PET-MAD-S 1.6 (machine-learned potential) gives MgAgI3 (R-3) a bulk modulus of 14 GPa.
EAM (force field) predicts that Zr4TaAl (Amm2, No. 38) has a bulk modulus of 90 GPa.